crystal	symmetry	system	method	remark	result
layered hexagonal (held flat) AlN with Sc on 27.1% of the cation sites	-	clamped to the wurtzite phase's (0001) plane at +1% biaxial strain, one quasi-random Al35Sc13N48 cell	HSE06 on r2SCAN+rVV10 geometries	not checked against measurements	ΔE vs. wurtzite film 205.4 meV per formula unit
the gas-phase reaction Hf(N(CH3)2)3Cp → Hf(N(CH3)2)2(CH3N)Cp + CH3	-	-	rev-vdW-DF2//PBE0-D3(BJ)	not checked against measurements	molar reaction enthalpy at 298 K 310.6 kJ mol⁻¹
HfO2 (amorphous)	-	reaction Hf-O + H2O → Hf-OH + H-O of one molecule with one Hf-O bond, bond selected as typical, Hf–O distance 2.48 Å, first shell of 7 O for the attacked Hf and 3 Hf for the leaving O, Hf–O–Hf angles involving the bond 96°, 138°	rev-vdW-DF2 on r2SCAN+rVV10 geometries	barely checked against measurements; a learned potential made the glass; other bonds change too; probably about 0.2 eV too low, to judge by coupled cluster on molecules; the search is unsure in glasses with a metal; includes the molecule's move from another atom, where it may react more easily; next to no barrier is left with zero-point energy	ETS − E(lowest state of the molecule beside the bond) 0.00 eV
α-PbO2-type TiO2 with 2 Ca for Ti and 2 O vacancies in 8 formula units	-	minimum-energy configuration among those examined, at zero applied stress	DFT-LDA	the same calculation in r2SCAN+rVV10 missed its lab check; the rutile cell is probably only metastable; the rutile cell is partly reconstructed; the α-PbO2-type cell is probably only metastable; the α-PbO2-type cell is partly reconstructed; these methods wrongly put other TiO2 phases below rutile; the α-PbO2-type cell's phonons weren't tested	relative energy (rutile = 0) -115.1 meV per formula unit
bare NiSi(010), in the setting Pnma, whose b is the shortest axis	-	reaction [C4H9S]* + HfCl4 → Cl* + [C4H9S]HfCl3* at a full inhibitor layer of butanethiol (bound by BuSH → C4H9S* + H*; 4.4 per nm²), 1.13 nm² cell, gas at 10 Pa	transition-state theory on rev-vdW-DF2//r2SCAN+rVV10	not checked against measurements; other bonds change too; the slab has a lower form; with estimated vibrations	log kb (base 10, backward reaction, s⁻¹) at 250 °C 4.3
β-Ga2O3	-	As_O, charge +2, spin 1/2, on the O site with 3 Ga at a mean 1.91 Å, about C1 symmetry, nucleus: Ga with 4 O at 1.82 to 1.89 Å, 3.06 Å from the atom with the most spin	PBEsol on HSE06 geometries	this charge is never the stable one; the isotropic part lacks core polarization	⁶⁹Ga isotropic hyperfine coupling -16.3 MHz; ⁶⁹Ga anisotropic hyperfine parameter b (A∥ = a + 2b) 0.72 MHz
free pair of neutral vanadium and chromium atoms	-	lowest electronic state found, positive when Cr carries the partial positive charge	scalar-relativistic r2SCAN	-	electric dipole moment at an internuclear distance of 1.1 Å -0.81 D; electric dipole moment at an internuclear distance of 1.2 Å -0.75 D; electric dipole moment at an internuclear distance of 1.3 Å -0.64 D; electric dipole moment at an internuclear distance of 1.4 Å -0.57 D; electric dipole moment at an internuclear distance of 1.5 Å -0.78 D; electric dipole moment at an internuclear distance of 1.6 Å -0.09 D
bare Si(100), with buckled dimers (p(2×2))	-	N atom (in C2H6N; bonded to 2 C, and to Si of the surface) of the adsorbed product of the step HfCp(NMe2)3 → Hf(C5H5)(NMe2)2* + NMe2*, coverage 0.85 per nm²	r2SCAN ΔSCF on r2SCAN+rVV10 geometries	not checked against measurements; the product may have lower forms	N 1s core-level shift relative to N bonded to 2 C and one Hf in gas-phase CpHf(NMe2)3 0.14 eV; initial-state term of the nitrogen 1s core-level shift (CLS), taking nitrogen bonded to 2 C and Hf in an isolated (C₅H₅)Hf[N(CH₃)₂]₃ molecule as zero 1.54 eV; relaxation contribution to the N 1s XPS chemical shift relative to nitrogen bonded to 2 C and one Hf in gas-phase tris(dimethylamido)cyclopentadienylhafnium -1.40 eV
unimolecular decomposition of C2HF5(g) to C2F5(g) and H(g)	-	parent molecule: pentafluoroethane	PBE0-D3(BJ)//ωB97X-D3(BJ)	not checked against measurements	dissociation energy at 0 K 4.17 eV
(0001)-oriented alpha-quartz SiO2 substrate with 9.7 geminal surface hydroxyls per nm²	-	ordered monolayer of the silanetriol C12H12O3Si (O-H* + R-Si(OH)3 → O-Si(OH)2R* + H2O, R = biphenyl-4-yl), surface density 3.25 molecules per nm², 2 in each cell	optB88-vdW on rev-vdW-DF2 geometries	this kind of calculation missed its lab check; such changes were mostly too negative; the silanes aren't cross-linked	work function change upon coating (vacuum level shift, no band bending) -1.04 eV
PH3 on clean Ge(100)-p(2×2) with buckled dimers	-	adsorbed without dissociation, 0.78/nm²	RPBE-D3//r2SCAN+rVV10	the same calculation in r2SCAN+rVV10 missed its lab check	E_ads (negative for stable adsorption) -0.76 eV
gas-phase dissociation Ru(allyl)2(CO)⁻ → Ru(allyl)(CO) + allyl⁻	-	-	ωB97M-V//ωB97X-D3(BJ)	not checked against measurements	dissociation energy D_0 3.09 eV
wurtzite ZnO	-	H_i–N_O complex, charge +1, spin 1/2, about Cs symmetry, nucleus: Zn with 3 O at 1.96 to 1.98 Å and 1 N at 1.98 Å, 1.98 Å from the atom with the most spin, mean of 2 alike	DD-PBE0 on HSE06 geometries	the isotropic part lacks core polarization	isotropic part of the zinc-67 hyperfine coupling -21.3 MHz; axial hyperfine parameter b(⁶⁷Zn) (where A∥ = a + 2b) -2.17 MHz
NH3 adsorbed on bare α-MoO3(010)	-	coverage 0.77 per nm², intact	r2SCAN+rVV10	-	E_ads (negative for stable adsorption) -0.38 eV
junction of face-centered cubic copper (111) with ScAl(110) in the CsCl structure	-	stacking from bottom to top, 20:7 coincidence cell, strain ≤ 0.9%, close-packed rows rotated by 6° from one crystal to the next	DFT (PBEsol)	the same calculation in r2SCAN missed its lab check; an idealized interface	work of adhesion between bottom Cu and top ScAl 2.83 J/m2
InSb	F-43m	coherent twin boundary on (111), a rotation twin, under 2% tensile biaxial strain in the plane	r2SCAN meta-GGA	-	expansion normal to the fault plane 0.015 Å; potential energy offset for electrons across the fault, cation-face side minus anion-face side 0.008 eV
amorphous In-Ga-Zn oxide (In:Ga:Zn = 1:1:2)	-	O atom (bonded to 1 In and 3 Zn; 3.43 Å from the defect) at an O vacancy (charge +2; the missing O was bonded to 2 In and 1 Ga; nearest metals In at 2.2 Å, Ga at 2.5 Å, In at 2.5 Å, Zn at 3.4 Å and In at 3.9 Å)	HSE06 on r2SCAN geometries	such values missed their lab check; a learned potential made the glass; includes a lasting rearrangement of the glass	¹⁷O QCC (C_Q) -2.99 MHz
gaseous LaCl2I	-	name: dichloroiodolanthanum	binary-encounter-Bethe (BEB) theory on Hartree-Fock orbitals with an ωB97M-V threshold	not checked against measurements; Hartree-Fock's electronic state may differ from DFT's	σ_ion (total, electron impact, 10 eV) 0.0786 Å²; σ_ion (total, electron impact, 12 eV) 1.02 Å²; σ_ion (total, electron impact, 15 eV) 3.89 Å²; σ_ion (total, electron impact, 20 eV) 8.12 Å²; σ_ion (total, electron impact, 30 eV) 12.7 Å²; σ_ion (total, electron impact, 50 eV) 16.0 Å²
parallel-stacked MoS2/WS2/MoS2 sandwich structure (AbA BcB AbA)	-	stacking sequence read from the bottom up, capital letters denote anions, lattice-matched by strain	r2SCAN+rVV10	not checked against measurements	fraction of the CBM state localized on layer 2 from the bottom 0.00 %; fraction of the CBM state localized on layer 3 from the bottom 50 %
Nb2O5 (amorphous)	-	reaction Nb-O + H2O → Nb-OH + H-O of one molecule with one Nb-O bond, single typical site: bond length 1.91 Å, Nb under attack with 5 O neighbors, departing O with 2 Nb neighbors and a bond angle of 151°	r2SCAN+rVV10	not checked against measurements; a learned potential made the glass; other bonds change too; the search is unsure in glasses with a metal	insertion energy of the intact molecule from the gas phase to a site beside the bond in the empty glass -1.07 eV
amorphous In-Ga-Zn-O (In:Ga:Zn = 1:3:2)	-	O atom (neighbours Ga at 1.96 Å (which has 5 O), Zn at 1.97 Å (4 O), Zn at 1.98 Å (5 O), Zn at 2.06 Å (4 O); 3.55 Å from the defect) at an O vacancy (charge 0; the missing O was bonded to 1 In, 1 Ga and 2 Zn; nearest metals Ga at 1.4 Å, Zn at 1.4 Å, In at 2.5 Å, Zn at 2.7 Å and Zn at 3.4 Å)	r2SCAN ΔSCF	not checked against measurements; a learned potential made the glass	EB(O 1s) − ⟨EB(O 1s, defect-free film)⟩ -0.57 eV
amorphous InGaZnO4 (cooled at 3 K/ps)	-	O atom (bonded to 3 In and 1 Ga; 3.87 Å from the defect) at an O vacancy (charge +2; the missing O was bonded to 2 In, 1 Ga and 1 Zn; nearest metals Zn at 2.0 Å, In at 2.4 Å, Ga at 2.6 Å, In at 2.8 Å and Zn at 3.2 Å)	LAK on r2SCAN geometries	such values missed their lab check; a learned potential made the glass	¹⁷O QCC (C_Q) -2.61 MHz
amorphous In-Ga oxide (In:Ga = 2:1)	-	Ga atom (bonded to 4 O at 1.83 to 1.93 Å), defect-free, quenched sample 2	r2SCAN with semicore states	such values missed their lab check; a learned potential made the glass; the sign means little, as η is near 1	⁷¹Ga quadrupole coupling C_Q (eQV_zz/h) -17.9 MHz
polar orthorhombic (Pca21) Hf0.5Zr0.5O2 with Y on 6.25% of the cation sites and compensating vacancies on 1.56% of the O sites	-	(001) film at 0% biaxial strain, one quasi-random Hf15Zr15Y2O63 cell, uniform polarization reversal with the polar and spacer layers swapping roles	r2SCAN+rVV10	not checked against measurements	energy barrier for polarization reversal 50.1 meV per formula unit; energy offset of the reversed-polarization state from the starting state, without dopant migration 17.4 meV per formula unit; c-axis spontaneous polarization, half the polarization change on switching 48.5 μC/cm²
Ag_4/MgO(100) (clean surface)	-	lowest-energy structure found, unreacted with the surface	HSE06+D3(BJ)//r2SCAN+rVV10	the same calculation in r2SCAN+rVV10 missed its lab check	Eb/n relative to isolated adatoms (positive = attractive) 0.93 eV; binding energy per atom relative to free atoms (positive = bound) 1.64 eV; binding energy relative to separate adsorbed clusters of 2 and 2 atoms (positive if bound) 1.02 eV
gas-phase ion-pair dissociation e⁻ + RuCl3Br → RuCl3⁺ + Br⁻ + e⁻	-	-	B2GP-PLYP-D3(BJ)//ωB97X-D3(BJ)	not checked against measurements; a ground state's spin is unsure	reaction threshold energy from thermochemistry at 0 K 8.29 eV
gas-phase reaction Al(iPr-amd)(C2H5)2 → AlH(iPr-amd)(C2H5) + C2H4	-	iPr-amd: N,N'-diisopropylacetamidinate	transition-state theory on CCSD(T)//PBE0-D3(BJ) with Lindemann falloff	the same calculation in ωB97M-V missed its lab check on main-group rates	log10 k (s⁻¹) at 300 °C in 100 Pa N2 -7.2
an O vacancy near the interface of amorphous HfO2 on amorphous InGaZnO4	-	3.3 Å into the amorphous HfO2 from interface 2, at a site bonded to 4 Hf	HSE06 hybrid DFT	one site in one model	net spin moment of the cell at charge +2 0.00 μB; minimum Hf–Hf distance across the vacancy (q = +2) 3.58 Å
WSi2	I4/mmm	isolated [110] nanowire with a diameter of 0.58 nm, made, 9 atoms per unit cell, composition W3Si6	r2SCAN meta-GGA	not checked against measurements; partly reconstructed from the ideal cut; magnetic here, unlike the bulk, perhaps spuriously	excess energy with respect to bulk at 0 K 1.270 eV per atom; energy relative to bulk, normalised to the nominal surface area (T = 0 K) 2.20 J/m2
reaction Zn(N(CH3)2)(C2H5)* → Zn(N(CH3)2)* + C2H5* on W(110)	-	-	harmonic transition-state theory on rev-vdW-DF2	this method missed its lab check on barriers	log10 k_fwd (s⁻¹) at 200 °C 8.5; log10 k_fwd (s⁻¹) at 300 °C 9.0; log10 k_fwd (s⁻¹) at 400 °C 9.3; log₁₀(k_−1/s⁻¹), reverse step, per site with θ = 1 for each reacting adsorbate, T = 300 °C 3.5; log10 of the reactive sticking coefficient at 300 °C 0.0
TiN	Fm-3m	(9 -1 1) surface, unreconstructed, vicinal to (100), second lowest-energy edge termination in PBEsol at midway chemical potentials, whose least coordinated atom is Ti with 3 neighbours, with 0.5 fewer N atoms per period than the crystal and its terraces would have	LDA on rescaled PBEsol geometries	not checked against measurements	specific surface energy (chemical potentials midway between the pure elements' limits) 2.3 J/m2
N2O adsorbed on bare θ-TaN(0001), ending in Ta	-	coverage 1.12 per nm², intact	vdW-DF2	the same calculation in r2SCAN+rVV10 missed its lab check; the surface is metastable, as it has a lower form; at best metastable, as a reacted form is lower in r2SCAN+rVV10	E_ads (negative for stable adsorption) -2.86 eV